LDA gives a (100)-oriented film of MoAlSb (~9 Å thick) a theoretical electronic band gap of 0.0 eV.